{"compound": "ordered CeSe0.5S0.5", "space_group": "R-3m, #166", "method": "r2SCAN", "net magnetization [μB/atom]": 0.0}
{"compound": "Al4RhNi3", "space_group": "P4/mmm, #123", "method": "r2SCAN", "wavelength of the reflectance dip [nm]": 560, "R at the reflectance dip [%]": 38}
{"compound": "UMgRa2O6", "space_group": "Fm-3m, #225", "method": "r2SCAN", "average net Bader charge per Ra atom [e]": 1.63, "average net Bader charge per Mg atom [e]": 1.76, "average net Bader charge per U atom [e]": 2.88, "average net Bader charge per O atom [e]": -1.32}
{"compound": "C6H8N10", "space_group": "P21/c", "method": "r2SCAN+rVV10 shifted to the HSE06 gap", "lowest photon energy with direct absorption coefficient α_dir ≥ 1 μm⁻¹ [eV]": 3.98, "computed E_onset − E_g [eV]": 0.12, "lowest photon energy with direct absorption coefficient α_dir ≥ 10 μm⁻¹ [eV]": 4.07, "α_direct at λ = 589 nm [per μm]": 0.00, "η_max of an ideal 0.5 μm thick solar cell (direct transitions only) [%]": 0.0}